Computed values

According to r2SCAN, polar orthorhombic (Pca21) HfO$_2$ with Sc on 6.25% of the cation sites and Nb on 6.25% of the cation sites (zero stress, single Hf$_{28}$Sc$_2$Nb$_2$O$_{64}$ SQS cell, homogeneous polarization switching with polar and spacer layers interchanged) (remark: the same calculation in r2SCAN+rVV10 missed its lab check; another path to the same state is lower; real films switch at far lower fields) has an E$_c$ (intrinsic, max. path slope, forward) of 18.4 MV/cm and an ideal coercive field from the steepest point of the switching energy profile, backward of 19.6 MV/cm.
At the r2SCAN level, wz-AlN with a cation-site Nd concentration of 16.7% (σ = 0, Al$_{40}$Nd$_8$N$_{48}$ SQS (one configuration), homogeneous P reversal, wurtzite → h-BN-like → inverted wurtzite) (remark: the same calculation in r2SCAN+rVV10 missed its lab check; real films switch at far lower fields) shows an E$_c$ (intrinsic, max. path slope, forward) of 37.1 MV/cm and an ideal coercive field from the steepest point of the switching energy profile, backward of 33.4 MV/cm.
According to r2SCAN+rVV10, Pca2₁ Hf$_{0.5}$Zr$_{0.5}$O$_2$ with 6.25% Sc on cation sites, compensated by vacancies on 1.56% of O sites ((111) thin film, in-plane biaxial strain -2%, one Hf$_{15}$Zr$_{15}$Sc$_2$O$_{63}$ quasirandom supercell, homogeneous ferroelectric switching along the Pbcm path in which O²⁻ penetrates the cation planes) (remark: this method missed its lab check; real films switch at far lower fields) has an E$_c$ (intrinsic, max. path slope, forward) of 16.1 MV/cm and an ideal coercive field from the steepest point of the switching energy profile, backward of 15.5 MV/cm.
According to PBEsol, Pca2₁ ZrO$_2$ with 3.12% Mg on cation sites, compensated by vacancies on 1.56% of O sites (0 GPa, one Zr$_{31}$MgO$_{63}$ quasirandom supercell, spatially uniform +P to −P switching, tetragonal pathway) (remark: the same calculation in r2SCAN+rVV10 missed its lab check; real films switch at far lower fields) has an E$_c$ (intrinsic, max. path slope, forward) of 8.6 MV/cm and an ideal coercive field from the steepest point of the switching energy profile, backward of 7.1 MV/cm.